TaMoCo4 (P-3m1)
functional: r2SCAN with spin–orbit coupling
magnetic anisotropy constant: -2.72 MJ/m³
magnetic anisotropy energy: -0.32 meV per magnetic atom
spin magnetisation: 1.11 T